Computed values

Al3Co2 (R-3m), (10-11) slab, 7.1 Å film by HSE06 hybrid DFT → calculated band gap 0.0 eV